Calculated properties

With a collision-limit estimate on ωB97M-V//PBE0-D3(BJ), we obtain for the gas-phase reaction TaF5(NCMe) → TaF5 + MeCN (NCMe: acetonitrile) (remark: not checked against measurements) an upper-bound log10 k(p→∞) at 200 °C, with k in s⁻¹ of 7.0, an upper-bound log10 k(p→∞) at 300 °C, with k in s⁻¹ of 8.8 and an upper-bound log10 k(p→∞) at 400 °C, with k in s⁻¹ of 10.0.
Calculations on a reaction intermediate of MoOCl₃ + Zn(C₂H₅)₂ → MoO(C₂H₅)Cl₂ + Zn(C₂H₅)Cl (ligand exchange, gas phase) (doublet, with both the old and the new bonds, off the path) with PBE0-D3(BJ)//ωB97X-D3(BJ) (remark: not checked against measurements) yield an enthalpy at 298 K with respect to the infinitely separated reactants of -67.8 kJ/mol.
With DD-r²SCAN, we obtain for the C(N)-V(N) complex in β-silicon nitride (on N bonded to 3 Si at 1.73 Å on average and N bonded to 3 Si at 1.74 Å on average, magnetization 0 μB per cell at charge 0 and 1 μB per cell at charge -1) a mass-weighted displacement ΔQ between charge states 0 and -1 of 4.33 amu^½ Å and a largest atomic displacement between the 0 and -1 charge states of 0.63 Å.
Calculations on gaseous Si(GeH3)(NMe2)3 (name: tris(dimethylamino)(germyl)silane) with G0W0@ωB97X-D3(BJ)//ωB97X-D3(BJ) yield an ionisation energy of occupied level 7, counted from the highest, degenerate levels grouped of 13.8 eV, an ionisation energy of occupied level 8, counted from the highest, degenerate levels grouped of 15.1 eV, an ionisation energy of occupied level 9, counted from the highest, degenerate levels grouped of 15.5 eV, an ionisation energy of occupied level 10, counted from the highest, degenerate levels grouped of 16.2 eV, an ionisation energy of occupied level 11, counted from the highest, degenerate levels grouped of 17.0 eV and an ionisation energy of occupied level 12, counted from the highest, degenerate levels grouped of 18.1 eV.
Calculations on Cu on Si's site in 3C-SiC [F-43m] (charge -1, 2 unpaired electrons, no free-carrier scattering, 1e20 defects/cm³) with PBEsol (partly with r²SCAN force constants) + T-matrix and Boltzmann transport (remark: the same calculation in r2SCAN missed its lab check on dopants that give free carriers; the defect's scattering is probably a little low; leaves out scattering by the defect's spin or reorientation; may not be converged in the phonon mesh; rough, as its electronic state depends on the k-points; sensitive to a small gap between the defect's levels) yield a κL at 200 K of 118 W/(m·K), a κL at 400 K of 93.8 W/(m·K) and a κL at 600 K of 74.9 W/(m·K).
With HSE06 on r²SCAN+rVV10 geometries, we obtain for an isolated HfO₂(101) slab of 6 cation layers cleaved from the bulk polar orthorhombic Pmn21 phase (hkl with respect to a = 3.4 Å, b = 5.1 Å, c = 3.8 Å, both surfaces with 2 adsorbed H₂O per 26 Å² supercell, surfaces named by the as-cut polarization direction) (remark: not checked against measurements; the film left that phase as it relaxed, and what it became depends on the search) a surface excess energy per unit area relative to the parent crystal and gaseous H₂O at 0 K, averaged over both sides of -0.201 J/m^2 and an E_form from bulk monoclinic P21/c and free molecular H₂O at 0 K of 80.9 meV per cation.
Calculations on V_O–S complex near the a-Al₂O₃/a-SiO₂ interface (0.6 Å deep in a-Al₂O₃, measured from interface 1) with HSE06 (remark: one site in one model; a metastable level; this method missed its lab check) yield a thermodynamic transition level ε(+1/0) relative to the valence band maximum of amorphous Al₂O₃ of 1.24 eV.
With binary-encounter-Bethe (BEB) theory on G0W0 levels//ωB97X-D3(BJ), we obtain for gaseous Co(NH2)(cod) (name: amido(1,5-cyclooctadiene)cobalt) (remark: not checked against measurements) an electron-impact ionisation rate coefficient for Maxwellian electrons at kT = 2 eV of 1.4e-15 m³/s, an electron-impact ionisation rate coefficient for Maxwellian electrons at kT = 3 eV of 8.3e-15 m³/s, an electron-impact ionisation rate coefficient for Maxwellian electrons at kT = 5 eV of 4.4e-14 m³/s and an electron-impact ionisation rate coefficient for Maxwellian electrons at kT = 10 eV of 2.1e-13 m³/s.
With rev-vdW-DF2, we obtain for the reaction Si2H6* → 2 SiH3* on Mo(110) precovered with 3.6 Br per nm² (1.12 nm² cell) (remark: this method missed its lab check on clean surfaces' barriers; the barrier may be far too high, as the path may not begin at the reactant's lowest pose; only an estimate, as no saddle converged) a transition-state energy relative to the gas-phase reactant of -3.40 eV.
Calculations on the recoil ejection of HCl from the surface of initially bare α-quartz SiO2(0001), closed by siloxane bridges, then modified (added HCl: 7.0 per nm²) (kick along the outward normal to the group HCl as a whole, which has no covalent bonds to the surface and whose Cl is outermost, 1.44 nm² cell at 0 K) with r²SCAN molecular dynamics (remark: not checked against measurements) yield an estimated residual outward kinetic energy of ClH(ClH)₂ after escape, for a recoil energy of 0.208 eV of 0.01 eV and an estimated residual outward kinetic energy of HCl after escape, for a recoil energy of 0.664 eV of 0.35 eV.
With DD-PBE0 on HSE06 geometries, we obtain for the O(N)-O(N) complex in h-boron nitride (at the measured lattice, charge +1, spin 1/2, about Cs symmetry, nucleus: N with 3 B at 1.44 to 1.46 Å, 1.46 Å from the atom with the most spin) an isotropic ¹⁴N hfcc of 9.75 MHz, a ¹⁴N anisotropic hyperfine constant b (A∥ = a + 2b) of 1.95 MHz, a ¹⁴N nuclear quadrupole coupling constant of -0.81 MHz and a net unpaired spin inside the atomic Voronoi polyhedron of 0.035 electrons.
With ωB97M-V/C-PCM//B3LYP-D4, we obtain for F⁻ attack on a Si(OSiH₃)F₂-OSiH₃ cluster representing SiO₂ with Si–O bond rupture in aqueous medium (no further explicit waters, etchant at 1 mol/L, associative path) (remark: this method missed its lab check; the change with temperature is unreliable; rough, as its top isn't a saddle; with so few waters the barrier may be far off) a log10 of the Eyring rate constant per bond (s⁻¹) at 80 °C and 1 M etchant of -7.5.
With optB86b-vdW on r²SCAN geometries, we obtain for vacancy-mediated migration of bismuth in hexagonal pentatitanium trisilicide [P6₃/mcm, #193] (Ti-site substitutional–vacancy pair, vacancy also on the Ti site) (remark: not checked against measurements; activation energies built on it missed their lab check) a migration barrier Em (∥ [001]) of 2.41 eV, an upper bound on the 3D migration barrier of 3.52 eV and an E_saddle,max (solute hops) − E_min (solute–vacancy pair) of 2.41 eV.
Calculations on an O atom (bonded to 3 Ga; 3.28 Å from the defect) at an O vacancy (charge 0; the missing O was bonded to 1 In and 2 Ga; nearest metals In at 1.8 Å, Ga at 1.8 Å, Ga at 3.0 Å, Ga at 3.1 Å and Ga at 3.5 Å) in amorphous In-Ga-O with In:Ga = 1:5 with r²SCAN (remark: such values missed their lab check; a learned potential made the glass) yield an oxygen-17 quadrupolar coupling C_Q of 5.51 MHz and an asymmetry parameter of the nuclear quadrupole interaction of 0.13.
With r²SCAN+rVV10, we obtain for ZrO₂ in the monoclinic P21/c structure, Sr content 3.12% of cation sites, oxygen-vacancy content 1.56% compensating and 1.56% uncompensated, per oxygen site (σ = 0, single SQS configuration, Zr₃₁SrO₆₂) (remark: not checked against measurements) a bulk modulus (Voigt–Reuss–Hill average) of 157 GPa and a Hill-averaged shear modulus of 87 GPa.
With r²SCAN+rVV10, we obtain for the reaction Se-Se + HCl → Se-Cl + H-Se of one molecule with one Se-Se bond in amorphous As2Se3 (at one 2.35 Å bond picked for a low transition state and for a low product, with the attacked Se bonded to 1 Se and 1 As, and the leaving Se to 1 Se and 1 As at an angle of 92° to the bond, with the molecule beside it, before it reacts) (remark: a learned potential made the glass) a distance between the attacked and leaving Se atoms of 2.37 Å, a distance from the molecule-derived Cl to the attacked Se site of 3.86 Å, a Cl(molecule)–H(transferred) distance of 1.33 Å and a distance of the transferred hydrogen atom from the leaving selenium atom of 2.12 Å.
Calculations on an intermediate of the gas-phase ligand exchange MoOF4 + Al(N(CH3)2)3 → MoO(N(CH3)2)F3 + Al(N(CH3)2)2F (S = 0, new bonds formed and old bonds not yet broken) with ωB97M-V//ωB97X-D3(BJ) (remark: not checked against measurements) yield an enthalpy at 298 K with respect to the infinitely separated reactants of -182.5 kJ/mol.
With harmonic transition-state theory on optB88-vdW//rev-vdW-DF2, we obtain for Al(CH₃)₃Cl* → Al(CH₃)₃* + Cl* on Ni(111) (remark: the same calculation in rev-vdW-DF2 missed its lab check on barriers; further bonds break past the saddle) a base-10 logarithm of the per-site reverse rate constant in s⁻¹ at 300 °C and unit coverages of 8.9.
Calculations on a regular O atom near the interface of Al2O3 on cation-terminated In0.5Ga0.5As(001) (1.0 Å into the amorphous Al2O3 from interface 1, the upper cation-terminated (001) face of In0.5Ga0.5As against Al2O3, total charge +1, reaction: H in a bond of the channel → H on the interface's O) with HSE06 (remark: one path at one site in one model; not checked against measurements) yield a forward activation energy of 0.35 eV, a back-reaction barrier, Eb,rev of 1.49 eV and an energy of the final state relative to the initial state of -1.13 eV.
With DD-r²SCAN, we obtain for B(Ge) in α-quartz germanium dioxide [P3₁21, #152] (total magnetization (μB): 2 for q = +1, 1 for q = 0, metastable minimum for q = +1) (remark: the same atoms are lower as another defect; such values missed their lab check) a Franck–Condon relaxation energy in charge state +1 after a vertical transition from charge state 0 of 1.34 eV, a Huang–Rhys factor S for relaxation in charge state +1 from the geometry of charge state 0 of 38, a ħΩ (charge +1, +1/0 configuration coordinate) of 31 meV, a Franck–Condon relaxation energy in charge state 0 after a vertical transition from charge state +1 of 1.75 eV, a Huang–Rhys factor S for relaxation in charge state 0 from the geometry of charge state +1 of 38 and a ħΩ (charge 0, +1/0 configuration coordinate) of 42 meV.
Calculations on the Al(Ge)-N(Ge) complex in germanium (net spin moment: 0 μB for charge 0, 1 μB for charge -1) with r²SCAN (remark: one charge is never the lowest (negative U)) yield a mass-weighted displacement ΔQ between charge states 0 and -1 of 4.90 amu^½ Å and a largest atomic displacement between the 0 and -1 charge states of 0.50 Å.
Calculations on substitutional In on an Hf site near the amorphous HfO₂/amorphous In₃GaZn₂O₈ interface (2.1 Å deep in the a-HfO₂ layer measured from interface 1, bonded to 8 O) with HSE06 (remark: one site in one model) yield a total spin magnetisation in charge state +1 of 0.00 μB, a shortest bond length of the In atom, to O, charge state +1 of 2.032 Å and a partial charge of the indium atom from intrinsic atomic orbitals, charge state +1 of 1.13 e.
Calculations on the first transition state in the aqueous cleavage of the Si-Cl bond of Si(SiH3)3-Cl (a cluster model of silicon after a halogen's etch) by HF (2 further explicit waters, etchant at 1 mol/L, associative path; at this point: Si-F forms and H transfer) with ωB97M-V/SMD//B3LYP-D4 yield a Si(central)–Cl(leaving) Wiberg index of 0.61, a net atomic charge of the silicon centre from intrinsic atomic orbitals of 0.28 e, an IAO charge on the leaving Cl of -0.50 e and a Wiberg bond index (WBI) for the incipient Si–F bond of 0.16.
Calculations on the Ca(Al)-Si(Al) complex in sapphire (alumina) (charge -1, spin 1/2, about C1 symmetry, nucleus: O with 1 Si at 1.72 Å and 3 Al at 1.90 to 2.06 Å, 1.72 Å from the atom with the most spin) with DD-PBE0 on HSE06 geometries (remark: this charge is never the stable one) yield a ¹⁷O A_iso of -73.4 MHz, an anisotropic ¹⁷O hyperfine coupling constant b (A∥ = a + 2b) of -6.48 MHz, a CQ(¹⁷O) of -2.81 MHz and a net unpaired spin inside the atomic Voronoi polyhedron of 0.041 electrons.